* W(110) (clean surface), Zr atom (bonded to 4 N) of intact adsorbed Zr(NMe2)4, adsorbed at a surface density of 0.88 × 10¹⁴ per cm²: RPBE ΔSCF on r2SCAN+rVV10 geometries (remark: not checked against measurements; at best metastable, as a reacted form is lower; less sure for a transition metal in a compound) core-level Zr 3d5/2 binding-energy shift (relative to Zr bonded to 4 N in gaseous Zr(NMe2)4, after adding the adsorbate-free surface's work function) -0.69 eV
* hydroxylated monoclinic HfO2(001), with 7.6 bridging OH per nm², Zr atom (in C9H17N2Zr; bonded to H, 2 N and 6 C, and to 3 O of the surface) of the adsorbed product of the step O-H* + ZrCp(NMe2)3 → O-Zr(C5H5)(NMe2)2* + HNMe2, coverage 0.95 per nm²: HSE06 ΔSCF on r2SCAN+rVV10 geometries (remark: not checked against measurements; the product may have lower forms; less sure for a transition metal in a compound) shift in Zr 3d5/2 binding energy from Zr bonded to 3 N and 5 C in gas-phase ZrCp(NMe2)3 1.07 eV
* hydroxylated monoclinic ZrO2(-111), with 4.5 bridging OH per nm², surface Zr atom (bonded to 6 O, and to O of the adsorbate; 1.5 Å below the adsorbate-free surface's top heavy atom) beside intact adsorbed BuPO3H2, coverage 0.75 per nm²: r2SCAN ΔSCF on r2SCAN+rVV10 geometries (remark: its lab check passed, but had no case like this; at best metastable, as a reacted form is lower; less sure for a transition metal in a compound) Zr 3d5/2 binding energy shift relative to the substrate peak -0.11 eV, initial-state contribution to the substrate-referenced zirconium 3d5/2 binding-energy shift -0.24 eV, core-hole screening contribution to the Zr 3d5/2 BE shift relative to the substrate signal 0.13 eV
* a-Ta2O5 (4.7 OH/nm²), Zr atom (in C6H18N3Zr; bonded to 3 N, and to 2 O of the surface) of the adsorbed product of the step O-H* + Zr(NMe2)4 → O-Zr(NMe2)3* + HNMe2, adsorbed at a surface density of 0.79 × 10¹⁴ per cm²: r2SCAN ΔSCF on r2SCAN+rVV10 geometries (remark: not checked against measurements; one small patch, and a learned potential made the glass; the surface is metastable, as it has a lower form; the product may have lower forms; less sure for a transition metal in a compound) Zr 3d5/2 core-level shift vs. Zr bonded to 4 N in gas-phase Zr(NMe2)4 0.10 eV, initial-state part of the Zr 3d5/2 shift (relative to Zr bonded to 4 N in gaseous Zr(NMe2)4) 0.92 eV, final-state (screening) part of the Zr 3d5/2 shift (relative to Zr bonded to 4 N in gaseous Zr(NMe2)4) -0.82 eV
* dehydrated a-SiO2 (strained, exposed Si sites, 1.4 free OH nm⁻²), Zr atom (bonded to 4 N, and to O of the surface) of intact adsorbed Zr(NEtMe)4, adsorbed at a surface density of 0.69 × 10¹⁴ per cm²: HSE06 ΔSCF on r2SCAN+rVV10 geometries (remark: not checked against measurements; one small patch, and a learned potential made the glass; the surface is metastable, as it has a lower form; at best metastable, as a reacted form is lower; less sure for a transition metal in a compound) core-level Zr 3d5/2 binding-energy shift (relative to Zr bonded to 4 N in gaseous Zr(NEtMe)4) 1.03 eV
* bare Pnma-NiSi(010) (shortest cell edge along b), Zr atom (bonded to 3 N and 5 C, and to Si and Ni of the surface) of intact adsorbed ZrCp(NMe2)3, adsorbed at a surface density of 0.44 × 10¹⁴ per cm²: RPBE ΔSCF on r2SCAN+rVV10 geometries (remark: not checked against measurements; the thin slab distorts; the surface is metastable, as it has a lower form; partly dissociated, with a bond stretched by over 18%; less sure for a transition metal in a compound) core-level Zr 3d5/2 binding-energy shift (relative to Zr bonded to 3 N and 5 C in gaseous ZrCp(NMe2)3, after adding the adsorbate-free surface's work function) 0.00 eV
* β-Si3N4 (0001) facet functionalized with OH at 6.0/nm² and NH at 6.0/nm², Zr atom (in C8H25N4Zr; bonded to 4 N, and to O of the surface) of reacted Zr(NMe2)4 (turned into C8H25N4Zr (with H from the slab, on O)), adsorbed at a surface density of 0.67 × 10¹⁴ per cm²: PBEsol ΔSCF on r2SCAN+rVV10 geometries (remark: not checked against measurements; the surface is metastable, as it has a lower form; other products may be lower; less sure for a transition metal in a compound) Zr 3d5/2 core-level shift vs. Zr bonded to 4 N in gas-phase Zr(NMe2)4 1.06 eV